Calculated properties

[r²SCAN+rVV10] glassy Hf2Si2O5N2, reaction Hf-N + NH3 → Hf-NH2 + H-N of one molecule with one Hf-N bond, at a typical Hf–N linkage of 2.38 Å, target Hf bonded to 4 O and 2 N, leaving N to 2 Si and 2 Hf, with Hf–N–X angles of 94°, 96° and 141° (remark: this method missed its lab check on reaction energies; a learned potential made the glass; other bonds change too; the search is unsure in glasses with a metal): free energy of reaction (each gas at 1 bar, 25 °C) = 1.19 eV, free energy of reaction (each gas at 1 bar, 400 °C) = 1.84 eV, free energy of reaction (each gas at 1 bar, 900 °C) = 2.66 eV
[HSE06 on r²SCAN+rVV10 geometries] a free-standing (110) film of 3 cation layers cut from non-polar orthorhombic (Pbcn) HfO2, indexed on a 4.9 × 5.7 × 5.2 Å cell, bare (remark: not checked against measurements): surface energy (mean of both faces) = 1.5 J/m2, energy relative to the bulk monoclinic (P21/c) phase = 658.7 meV per cation, energy of the crystal that it was cut from relative to the bulk monoclinic (P21/c) phase = 65.5 meV per cation, magnitude of the difference between its faces' vacuum levels = 0.00 eV
[rev-vdW-DF2] SiH3N(CH3)2 on the silicon-terminated (021) surface of C49-phase TiSi2 (lattice parameters a < c < b) (remark: this method missed its lab check; the surface itself rearranges): adsorption energy (negative if bound) = -1.29 eV, formation energy (against CH4(g), NH3(g), SiH4(g) and H2(g)) = 0.33 eV
[HISS] β-Si3N4 in P63/m, As on N's site, on the N site with 3 Si neighbours at a mean 1.74 Å, net spin 0 μB at charge -2 and 1 μB at charge -3 (remark: it has rearranged away from the named sites; one charge is never the lowest (negative U); such values missed their lab check): emission width at 0 K (hole capture at charge -3) = 0.52 eV
[PBEsol] Mo in Im-3m, Cr on Mo's site next to a vacancy of Mo, in the lowest form on its migration path (remark: a rival form or path lies close; this method missed its lab check): lowest principal value of the elastic dipole (positive if it expands the crystal) = -17.4 eV, middle principal value of the elastic dipole (positive if it expands the crystal) = -17.4 eV, highest principal value of the elastic dipole (positive if it expands the crystal) = -15.9 eV
[transition-state theory on optB88-vdW//r²SCAN+rVV10] non-crystalline SiO2 with 4.1 surface OH groups per square nanometer, reaction Ru(tmm)(CO)3 → Ru(tmm)(CO)2* + CO (Ru(tmm)(CO)3 = tricarbonyl(trimethylenemethane)ruthenium) at a full inhibitor layer of acetic acid (bound by AcOH + OH* → C2H3O2* + H2O; 3.4 per nm²), 1.45 nm² slab cell, gas phase at 10 Pa (remark: not checked against measurements; from a constrained structure, not a true saddle; one patch of a glass that a learned potential made; the constraint may raise the top; the slab has a lower form; with estimated vibrations): log10 of the rate constant of the reaction from the adsorbed state in s⁻¹ (250 °C) = -6.9
[rev-vdW-DF2] conversion of N2H4* + Br* to NH2NH* + HBr* on the N termination of ε-TaN(10-11): N-H distance in the transition state (breaking bond) = 2.68 Å, H-Br distance in the transition state (forming bond) = 1.50 Å, magnitude of the transition state's imaginary frequency (rigid slab) = 93 cm-1, net Bader charge on the adsorbate in the transition state = -0.63 e, zero-point correction to the forward barrier = -0.21 eV
[r²SCAN with semicore states] low-density amorphous InGaZnO4 (5.53 g/cm³), Ga atom (bonded to 4 O at 1.83 to 1.91 Å), pristine structure from quench run 5 (remark: such values missed their lab check; a learned potential made the glass): quadrupole coupling C_Q of ⁷¹Ga = 23.6 MHz